DFT results

amorphous indium gallium zinc oxide with an atomic ratio of In:Ga:Zn = 1:3:2, O atom (bonded to 1 Ga and 2 Zn; 2.59 Å from the defect) at interstitial H (charge -1; as a hydroxyl; nearest metals Ga at 2.3 Å, Zn at 2.6 Å, Ga at 2.7 Å, Zn at 2.9 Å and Zn at 3.3 Å) | r²SCAN (remark: not checked against measurements; a learned potential made the glass; metals trap two of the electrons, and in HSE06 such forms are almost never as stable as charge +1; without the cell's charged background, about 0.2 eV higher per unit of positive charge; with the core hole its sign may differ) | initial-state O 1s binding energy relative to the average for oxygen in the defect-free film -0.64 eV | change in the atom's initial-state O 1s binding energy on introducing the defect -0.38 eV
amorphous indium-gallium oxide (1:1 In:Ga), O atom (bonded to 1 In and 2 Ga; 3.06 Å from the defect) at interstitial H (charge -1; as H on metal; nearest metals In at 1.8 Å, Ga at 2.7 Å, In at 2.8 Å, Ga at 2.9 Å and Ga at 3.1 Å) | r²SCAN (remark: not checked against measurements; a learned potential made the glass; usually not the lowest form at this charge; without the cell's charged background, about 0.2 eV higher per unit of positive charge; with the core hole its sign may differ) | initial-state O 1s binding energy relative to the average for oxygen in the defect-free film 0.32 eV | change in the atom's initial-state O 1s binding energy on introducing the defect 0.15 eV
amorphous InGaZnO4, O atom (bonded to 1 In and 2 Ga; 2.88 Å from the defect) at an O vacancy holding two H (charge 0; as two H on metals; the missing O was bonded to 3 In and 1 Ga; nearest metals Ga at 1.7 Å, In at 2.1 Å, In at 2.3 Å, In at 2.6 Å and Zn at 3.4 Å) | r²SCAN (remark: not checked against measurements; a learned potential made the glass; with the core hole its sign may differ) | initial-state O 1s binding energy relative to the average for oxygen in the defect-free film 0.31 eV | change in the atom's initial-state O 1s binding energy on introducing the defect 0.06 eV
amorphous indium gallium zinc oxide with an atomic ratio of In:Ga:Zn = 1:4:1, O atom (bonded to 2 In and 1 Ga; 3.23 Å from the defect) at interstitial H (charge +1; as a hydroxyl; nearest metals Ga at 2.5 Å, Zn at 2.5 Å, In at 3.0 Å, Ga at 3.4 Å and In at 3.4 Å) | r²SCAN (remark: not checked against measurements; a learned potential made the glass; without the cell's charged background, about 0.2 eV higher per unit of positive charge; with the core hole its sign may differ) | initial-state O 1s binding energy relative to the average for oxygen in the defect-free film 0.19 eV | change in the atom's initial-state O 1s binding energy on introducing the defect 0.11 eV